[rev-vdW-DF2] a 4-atom Ru cluster on bare rutile TiO2(110), unreacted with the surface (remark: the same calculation in r2SCAN+rVV10 missed its lab check; depends on the slab's thickness): energy of the heaped or upright form less the flat-lying form = -0.04 eV
[rev-vdW-DF2] Mg3 cluster adsorbed on graphene, unreacted with the surface (remark: the same calculation in r2SCAN+rVV10 missed its lab check; the heaped form may be barely stable, or a saddle): energy of the heaped or upright form less the flat-lying form = 0.04 eV
[RPBE] 6-atom Mn cluster on bare Ti-terminated TiN(111), unreacted with the surface (remark: the same calculation in r2SCAN+rVV10 missed its lab check; a larger cell may hold a lower, longer shape; the slab's magnetism may be an artefact): energy of the heaped or upright form less the flat-lying form = 1.09 eV
[r2SCAN+rVV10] Ag_4 on clean Si(100)-p(2×2) with buckled dimers, unreacted with the surface (remark: this method missed its lab check; may include a change of the surface itself): energy of the heaped or upright form less the flat-lying form = 0.91 eV